Simulation summary

With RPBE, we obtain for Mo_1 on Co(0001) (remark: functionals disagree on its spin) a distance to the nearest Co atom (at the easiest hop's saddle) of 2.19 Å, a height above the clean surface's outermost atom (at the easiest hop's saddle) of 1.68 Å, a Bader charge (at the easiest hop's saddle) of 0.35 e and a magnitude of its Hirshfeld spin moment (at the easiest hop's saddle) of 1.11 μB.